Simulation summary

* HfZr$_2$N$_3$ [I4/mmm]: GGA-PBE calculated band-gap energy 0.00 eV
* rhombohedral KNbO3 [R3m], +1% uniaxial strain along [11-20]: HSE06@PBE calculated band-gap energy 3.93 eV
* AgCuSn$_2$ [Pmm2]: GGA-PBE calculated band-gap energy 0.00 eV
* Sc3Al2N5 [R-3m]: GGA-PBE calculated band-gap energy 0.47 eV